Hf2TaNi(110) (P4/mmm, No. 123) (6.6 Å thick) was studied in r²SCAN+rVV10, where its surface energy equals 2.25 J/m².

Within GGA-PBEsol, InAl8(100) (I4/mmm, No. 139) (17.6 Å thick) is found to have a surface energy of 1.01 J/m².

Within Stillinger-Weber (force field), CdS(010) (Pmmn, No. 59) (6.4 Å thick) is found to have a surface energy of 0.24 J/m².

Within HSE06 hybrid DFT, Zr2TaSi2(100) (P4/mbm, No. 127) (6.8 Å thick) (remark: doubtful: it includes the strain energy of another functional's geometry) is found to have a surface energy of 2.81 J/m².

HfZr2N(010) (Immm, No. 71) (4.4 Å thick) was studied in r2SCAN meta-GGA, where its surface energy equals 1.73 J/m².

IrRh2In4(10-11) (R-3m, No. 166) (11.5 Å thick) was studied in r²SCAN+SOC (remark: doubtful: it includes the strain energy of another functional's geometry), where its surface energy equals 1.36 J/m².

The (100) surface of TiTaSb (I4/mmm) (8.0 Å film) was studied in GGA-PBEsol, where its surface energy equals 1.82 J/m².

Rh4Pt(101) (I4/m, No. 87) (9.7 Å thick) was studied in DFT-LDA (remark: doubtful: it includes the strain energy of another functional's geometry), where its surface energy equals 2.97 J/m².

Hf4ZrC5(110) (I4/m, No. 87) (10.3 Å thick) was studied in GGA-PBEsol, where its surface energy equals 2.96 J/m².

Within GGA-PBEsol, ZrPtSi(10-10) (P-62m, No. 189) (9.5 Å thick) is found to have a surface energy of 2.29 J/m².

AgZn2GaS4(100) (I-42m, No. 121) (8.2 Å thick) was studied in HSE06 hybrid DFT, where its surface energy equals 0.70 J/m².

Hf8C2N3(110) (C2/m, No. 12) (11.0 Å thick) was studied in r²SCAN+SOC (remark: doubtful: it includes the strain energy of another functional's geometry), where its surface energy equals 2.35 J/m².

Within PBEsol+D3(BJ), CdHgZn3Te5(010) (Cm, No. 8) (6.6 Å thick) (remark: doubtful: it includes the strain energy of another functional's geometry) is found to have a surface energy of 0.58 J/m².

LaRuGe3(100) (I4mm, No. 107) (4.4 Å thick) was studied in optB88-vdW (remark: doubtful: it includes the strain energy of another functional's geometry), where its surface energy equals 1.14 J/m².

Au6Ag2Zn3(100) (C2/m, No. 12) (9.2 Å thick) was studied in optB88-vdW (remark: doubtful: it includes the strain energy of another functional's geometry), where its surface energy equals 1.11 J/m².

Within GGA-PBEsol, ThPtIn(10-10) (P-62m, No. 189) (13.0 Å thick) is found to have a surface energy of 1.56 J/m².